Simulation summary

crystal & symmetry & system & functional & average Poisson strain [%] \\
\hline
CuCN$_{2}$ (copper carbodiimide) & R-3m & -4.5% strain applied along the [0001] axis & r²SCAN & 2.148 \\
HfSiO$_{4}$ (hafnium silicate) & I4$_{1}$/amd & -0.75% strain applied along the [110] axis & r²SCAN & 0.272 \\
NiWP & P-62m & -3.6% strain applied along the [0001] axis & r²SCAN & 1.359 \\
GaAlFeTa$_{6}$ & P-6 & +0.5% strain applied along the [0001] axis & r²SCAN & -0.185 \\
wurtzite indium antimonide & - & -1.2% strain applied along the [0001] axis & r²SCAN & 0.243 \\
GaNiHf & P-62m & +3% strain applied along the [0001] axis & r²SCAN & -1.180 \\
Pt$_{3}$Sc$_{2}$Ca & P4/mmm & +1.5% strain applied along the [001] axis & r²SCAN & -0.530 \\
Fe$_{6}$MnGe$_{6}$ & P6/mmm & -1% strain applied along the [11-20] axis & r²SCAN & 0.225 \\
Mo$_{5}$Ge$_{3}$ & I4/mcm & -0.75% strain applied along the [001] axis & r²SCAN & 0.187 \\
MoNiF$_{6}$ & R-3 & +1.2% strain applied along the [0001] axis & HSE & -0.562 \\
Cu5SnSi & P4/mmm & -1% uniaxial strain along [110] & r²SCAN & 0.388 \\
2H-tungsten ditelluride & P6$_{3}$/mmc & +0.75% strain applied along the [11-20] axis & r2SCAN+rVV10 & -0.140 \\